Computed values

PET-OMat-S (machine-learned potential) run on GaAlP2 (space group P3m1), (11-20) surface, 9.7 Å film finished: surface energy γ = 0.74 J/m²
GGA-PBEsol run on ordered Sc0.5Al0.5N(11-20) (space group R-3m), 7.6 Å film finished: calculated direct gap E_g,dir = 0.464 eV
GGA-PBEsol run on Ta2O5 (space group Pmmn), (010) surface, 6.5 Å film finished: calculated E_g = 1.88 eV [experimental value: Ta2O5 (phase not stated): band gap 4.0 eV (n-type)]
GGA-PBE run on Ta2Si (space group I4/mcm) finished: atomic volume = 16.2 A^3/atom
GGA-PBEsol run on Al6TiTa (space group P-6m2), Ta_Al^{×} (site 1 of 2), 24-atom cell finished: electronic density of states near the Fermi level (within about 0.4 eV) = 0.569 states/eV per atom
r²SCAN run on In6As3SbP2(10-10) (space group P31m), 19.3 Å film finished: ionization potential (IP) = 5.09 eV
GGA-PBE run on InAlO2 (space group P63/mmc), Cd substituting for In, 1 in 8 (remark: doubtful: it includes the strain energy of another functional's geometry) finished: substitutional energy = 0.43 eV
GGA-PBEsol run on Re2C (space group P63/mmc), Ag_Re, 6.25% Ag finished: electronic density of states near the Fermi level (within about 0.4 eV) = 0.363 states/eV per atom